First-principles data

RhCl(PF3)2* + Si* -> Rh(PF3)2* + SiCl* on Rh (111); r²SCAN+rVV10//rev-vdW-DF2 (remark: the same calculation in rev-vdW-DF2 missed its lab check; the saddle is only one stage's, and another may be higher; DFT didn't follow the whole path; the slab's lower magnetic state isn't used); activation barrier from the separately adsorbed reactants: 0.36 eV
reaction Ru(C2H5)Cp(CO)2* + H* → Ru(C2H5)(CO)2* + CpH* on Ru(10-15); r²SCAN+rVV10//rev-vdW-DF2 (remark: the same calculation in rev-vdW-DF2 missed its lab check; only an estimate, as no saddle converged); activation barrier from the separately adsorbed reactants: 1.82 eV
MoO(C2H5)F3* + H* -> MoOF3* + C2H6* on Mo (110); rev-vdW-DF2 (remark: this method missed its lab check); activation barrier from the separately adsorbed reactants: 1.09 eV
reaction Ir(acac)(CO)2* + O* → Ir(CH3C(O)CC(CH3)O)(CO)2* + OH* on Ir(111) precovered with 7.4 O per nm², 1.61 nm² cell, acac: acetylacetonate; optB88-vdW//rev-vdW-DF2 (remark: the same calculation in rev-vdW-DF2 missed its lab check on clean surfaces' barriers); activation barrier from the separately adsorbed reactants: 1.78 eV
CH3CH(CH3)NC(CH3)NC(CH2)CH2* + O* -> CH3CH(CH2)NC(CH3)NC(CH2)CH2* + OH* on Cu (111); RPBE//rev-vdW-DF2; activation barrier from the separately adsorbed reactants: 1.30 eV
elementary step Mo(NH2)Cl* + H* → Mo(NH2)* + HCl* on β-Mo2N(001) with mixed Mo/N termination; optB88-vdW//rev-vdW-DF2 (remark: the same calculation in rev-vdW-DF2 missed its lab check; the program warned about an electronic state; the saddle is only one stage's, and another may be higher; DFT didn't follow the whole path); activation barrier from the separately adsorbed reactants: 3.01 eV
HCl_ads + O_ads -> OH_ads + Cl_ads on NiSi2(111) (Si-terminated); r²SCAN+rVV10//rev-vdW-DF2 (remark: the same calculation in rev-vdW-DF2 missed its lab check; the path may rise further; only an estimate, as no saddle converged); activation barrier from the separately adsorbed reactants: 0.09 eV
Ta(NH2)F* + H* → Ta(NH2)* + HF* on the N-terminated ε-TaN(10-11) surface; RPBE//rev-vdW-DF2 (remark: freeing the products takes more than this barrier; a much lower path may exist; a reactant or product has no intact minimum); activation barrier from the separately adsorbed reactants: 3.09 eV
surface reaction Co(CH2CHCH2)* + O* = Co* + CH2CHCH2O* on the (0001) facet of Co; RPBE//rev-vdW-DF2 (remark: the saddle is only one stage's, and another may be higher; DFT didn't follow the whole path); activation barrier from the separately adsorbed reactants: 1.68 eV
reaction SiH4* + Cl* → SiH3* + HCl* on Co/Si-terminated CoSi(100) precovered with 8.5 Cl per nm², simulation cell of 1.17 nm² in the surface plane; RPBE//rev-vdW-DF2 (remark: the surface itself rearranges; the layer rearranges into a higher form than its reference, and a lower one may exist; the barrier may be too high, as the path starts above the reactants' lowest state); activation barrier from the separately adsorbed reactants: 2.80 eV
H* + SiF* → Si* + HF* on W(110); r²SCAN+rVV10//rev-vdW-DF2 (remark: the same calculation in rev-vdW-DF2 missed its lab check; a lower path, on which other bonds change too, may exist); activation barrier from the separately adsorbed reactants: 2.86 eV
reaction NiCp(NO)* + H* → Ni(NO)* + CpH* on Al/Ni-terminated NiAl(110); r²SCAN+rVV10//rev-vdW-DF2 (remark: the same calculation in rev-vdW-DF2 missed its lab check; the saddle is only one stage's, and another may be higher; DFT didn't follow the whole path); activation barrier from the separately adsorbed reactants: 2.49 eV
reaction Ti(CH3)* + H* → Ti* + CH4* on Al-terminated γ-TiAl(110); optB88-vdW//rev-vdW-DF2 (remark: the same calculation in rev-vdW-DF2 missed its lab check; the saddle is only one stage's, and another may be higher; DFT didn't follow the whole path); activation barrier from the separately adsorbed reactants: 0.91 eV
the reaction Ti(N(CH3)2)* + H* → Ti* + HN(CH3)2* on Al-terminated Al3Ti(110); rev-vdW-DF2 (remark: this method missed its lab check; the program warned about an electronic state; a lower minimum lies just before the saddle); activation barrier from the separately adsorbed reactants: 1.44 eV
H2O(a) + Cl(a) → HCl(a) + OH(a) on RuAl(100) (Al-terminated); rev-vdW-DF2 (remark: this method missed its lab check; a lower minimum lies just before the saddle); activation barrier from the separately adsorbed reactants: 0.94 eV
reaction SiBr* + H* → HBr* + Si* on Si-terminated C49-TiSi2(021) (axes a < c < b); RPBE//rev-vdW-DF2; activation barrier from the separately adsorbed reactants: 1.56 eV
step Al(C2H5)* + H* ⟶ C2H6* + Al* on the mixed Al/Co-terminated CoAl(110) slab; RPBE//rev-vdW-DF2; activation barrier from the separately adsorbed reactants: 2.03 eV
the reaction ScCp2Cl* + Al(CH3)2Cl* → ScCp2* + Al(CH3)2Cl2* on Al/Sc-terminated Al3Sc(111); rev-vdW-DF2 (remark: this method missed its lab check; the path may rise further; only an estimate, as no saddle converged; further bonds break past the saddle; the top lies below the separated reactants or products); activation barrier from the separately adsorbed reactants: 0.36 eV
reaction TiI4* + Si* → TiI3* + SiI* on Si-terminated TiSi(210) (axes b < c < a); rev-vdW-DF2 (remark: this method missed its lab check); activation barrier from the separately adsorbed reactants: 0.21 eV
the reaction NH2* + O* → NH* + OH* on Al/Ir-terminated IrAl(110); RPBE//rev-vdW-DF2; activation barrier from the separately adsorbed reactants: 1.04 eV
reaction Ta(Cp)* + H* → Ta* + CpH* on Si-terminated TaSi2(10-12); optB88-vdW//rev-vdW-DF2 (remark: the same calculation in rev-vdW-DF2 missed its lab check; the saddle is only one stage's, and another may be higher; DFT didn't follow the whole path); activation barrier from the separately adsorbed reactants: 3.92 eV
conversion of adsorbed Al(CH3)2Cl and adsorbed RhCl(PF3)2 into adsorbed Al(CH3)2Cl2 and adsorbed Rh(PF3)2 on Al/Rh-terminated RhAl(110); r²SCAN+rVV10//rev-vdW-DF2 (remark: the same calculation in rev-vdW-DF2 missed its lab check; only an estimate, as no saddle converged; further bonds break past the saddle); activation barrier from the separately adsorbed reactants: 1.47 eV
H2O(a) + Cl(a) → HCl(a) + OH(a) on θ-CuAl2(001) (Al-terminated); rev-vdW-DF2 (remark: this method missed its lab check; a lower minimum lies just before the saddle); activation barrier from the separately adsorbed reactants: 0.56 eV
MoI4* + SiCl3* → MoI3* + SiCl3I* on tetragonal MoSi2(112) (Si termination); optB88-vdW//rev-vdW-DF2 (remark: the same calculation in rev-vdW-DF2 missed its lab check; the surface itself rearranges; only an estimate, as no saddle converged); activation barrier from the separately adsorbed reactants: 1.09 eV